Simulation summary

compound & space group & system & theory & remark & result \\
\hline
LaYO$_2$Te & I4mm, #107 & (001)-plane biaxial strain: -0.8% & SevenNet-0 (machine-learned potential) & - & volume per atom 20.9 Å³/atom \\
Ge3Si3N8 & R3 & +3% uniaxial strain along [0001], other dimensions held & PBEsol & doubtful & hole effective mass (harmonic mean over directions) 1.331 m_e \\
VCr$_7$ & I4/mmm, #139 & under 6 GPa pressure & MACE-MPA-0 (machine-learned potential) & - & elastic constant C$_{44}$ 93.54 GPa; ν$_{VRH}$ 0.285; longitudinal sound speed in the polycrystalline material 7.392 km s⁻¹; isotropic aggregate V$_S$ 4.054 km s⁻¹; elastic-constant Debye temperature T$_D$ 593.2 K \\
ordered Cd$_{0.2}$Zn$_{0.8}$Te & R$\bar{3}$m, #166 & - & LDA & - & theoretical bandgap 0.00 eV \\